Computed values

1. CaHfO₃ (space group R3̄): r2SCAN computed smallest direct gap 5.72 eV
2. ordered Hf₀.₈₇₅Zr₀.₁₂₅O₂(100) surface (space group P1): r2SCAN+rVV10 E_surf 1.68 J m-2
3. Sc₂ZrN(001) surface (space group Immm): r2SCAN+rVV10 WF 3.35 eV
4. CuSn₁₂Si₁₆P₃ (space group P1): the study of doping limits (r2SCAN, against HSE06's band edges) n-type doping limit below the conduction band minimum 0.78 eV, p-type pinning level E_pin − E_VBM 0.15 eV